Computed values

According to r2SCAN+rVV10, an orthorhombic BaPbO3(110)/tetragonal YVO4(110) junction has a work of separation of 1.09 J/m2, a shortest interatomic distance across the interface of 2.21 Å and an interface dipole Δ of -2.07 eV.